| Formula | Space group | Case | Functional | Remark | Result |
|---|---|---|---|---|---|
| Ag2Br4Hg | No. 121 | Br-site Se, 1 in 20 | DFT-LDA | - | net spin magnetisation per cell 0.999 Bohr magnetons; maximum local spin moment 0.453 Bohr magnetons |
| Ba2Mg6Sn3 | No. 189 | (10-10) surface plane, 22.7 Å film | r2SCAN meta-GGA | - | surface energy γ 0.57 J/m^2 |
| Li8N2Te | No. 109 | N-site P, 1 in 8 | HSE06 hybrid DFT | - | substitution energy E_sub -0.60 eV |
| As2AuBaPt | No. 67 | Ba-site Rb, 1 in 6 | r2SCAN meta-GGA | - | density of states within about 0.4 eV of the Fermi energy 0.314 states/eV per atom |
| Mo3S7SeTi | No. 6 | - | TM | - | density of states within about 0.4 eV of the Fermi energy 0.321 states/eV per atom |
| Br6CrCs2Li | No. 164 | (10-10) surface plane, 19.3 Å film | mBEEF | - | electron affinity (EA) 3.78 eV |
| GaNZr3 | No. 63 | - | EV93 | - | density of states within about 0.4 eV of the Fermi energy 0.588 states/eV per atom |
| F3InK | No. 148 | - | SevenNet-l3i5 (machine-learned potential) | - | K0 30 GPa |
| BaRh4SO7 | Cm | middle pair | HSE06 hybrid DFT | - | calculated maximum gap around the Fermi energy 1.842 eV; calculated energy of the lowest unoccupied state relative to the highest occupied state 0.202 eV |
| Pd12CuSn3 | P4/mmm | neutral Cu-on-Sn antisite (site 2 of 2), 32-atom cell | DFT (PBEsol) | - | density of states within about 0.4 eV of the Fermi energy 0.750 states/eV per atom |
| La2PdRh2 | No. 127 | (101) surface plane, 3.4 Å film | r2SCAN meta-GGA | - | surface energy γ 0.96 J/m^2 |
| Na3CoO2 | P42/mnm | Li substituting for Na (11-fold site), 1 in 24 | HLE16 | - | net spin magnetisation per cell 16 Bohr magnetons; maximum local spin moment 1.975 Bohr magnetons |
| SnPb3HgSe5 | Cm | - | DFT (PBEsol) | doubtful: the cell and its end members may not have kept one structure | E_mix (ref. Sn4HgSe5 and Pb4HgSe5, both C2/m) 1.659 meV atom⁻¹ |
| TeTi | No. 62 | (100) surface plane, 10.1 Å film | r²SCAN+rVV10 | - | density of states within about 0.2 eV of the Fermi energy 0.895 states/eV per atom |
| half-Heusler GePtTi | - | Pt-site Zr, 1 in 8 | HSE06 hybrid DFT | doubtful: it includes the strain energy of another functional's geometry | substitution energy E_sub 6.01 eV |
| Mn3FeCoPd2Ni | C2/m | - | r2SCAN meta-GGA | doubtful: it includes the strain energy of another functional's geometry | E_mix (ref. Fe4CoPd2Ni and Mn4CoPd2Ni, both I4/mmm) 16.40 meV atom⁻¹ |
| MoS3SeW | No. 164 | Se-site As, 1 in 6 | SCAN+rVV10 | doubtful: it includes the strain energy of another functional's geometry | substitution energy E_sub 1.53 eV |
| Cl2HLa | No. 160 | neutral La interstitial, 28-atom cell | DFT-LDA | - | calculated maximum gap around the Fermi energy 3.478 eV; calculated energy of the lowest unoccupied state relative to the highest occupied state 0.214 eV |
| CuIn4 | P4/nbm | - | r2SCAN meta-GGA | doubtful | K0 52 GPa |
| Al3Co6Ni2Rh | No. 69 | neutral Al-site vacancy (next to 8 Co, 3 Ni and 1 Rh), 36-atom cell, from the pure elements | DFT (PBEsol) | doubtful: it relaxed to a cell whose proportions differ from the given one's by over 8% | formation enthalpy 3.27 eV |
| stannite-type Cu2MnSe4Sn | - | Sn-site Pb, 1 in 4 | PBEsol+DMFT | - | largest long-lived d-shell local moment in the paramagnetic state 4.449 Bohr magnetons; instantaneous d-shell moment (maximum over sites) 4.497 Bohr magnetons |
| PbRb2S4Th | No. 10 | neutral Pb antisite on the Th site, 32-atom cell | DFT (PBEsol) | doubtful: the moment doesn't fit the electron count, so bands are partly filled on this k-mesh | net spin magnetisation per cell 0.752 Bohr magnetons; maximum local spin moment 0.097 Bohr magnetons |
| AlAs2In3P2 | No. 156 | neutral Al interstitial, 32-atom cell, from the pure elements | DFT (PBEsol) | - | formation enthalpy 1.78 eV |
| CaS4Sr3 | No. 123 | (110) surface plane, 11.8 Å film | r²SCAN+D3(BJ)-ATM | - | surface energy γ 0.55 J/m^2 |